* ScAs (P63/mmc), (10-10) surface: r²SCAN work function 4.94 eV
* Tb-Ga compound TbGa3 (P63/mmc), (10-10) slab: r²SCAN work function 3.27 eV
* In-Bi compound In4Bi3 (P21/m), (102) slab: r2SCAN+rVV10 work function 4.10 eV
* Au-Hg compound Au3Hg (P-3m1), (0001) slab: r²SCAN work function 4.48 eV
* zirconium oxide (ZrO) (C2/m), (101) slab: r²SCAN work function 2.45 eV
* lanthanum gallium oxide (LaGaO) (Cmcm), (171) slab: r²SCAN work function 2.59 eV
* kotulskite (PdTe) (P63/mmc), (20-21) slab: r²SCAN work function 4.90 eV
* Hf2AlN MAX phase (10-10): r²SCAN work function 3.75 eV
* Sc-Hf-Au compound ScHfAu4 (C2/m), (11-2) slab: GGA-PBEsol work function 4.47 eV
* indium telluride (InTe) (P63/mmc), (10-13) slab: r2SCAN+rVV10 work function 4.32 eV
* Ti3Cu (Pm-3n), (100) surface: GGA-PBEsol work function 3.85 eV
* yttrium nickel aluminum silicide (YNiAlSi) (Cmcm), (131) slab, NM calculation: r²SCAN work function 3.98 eV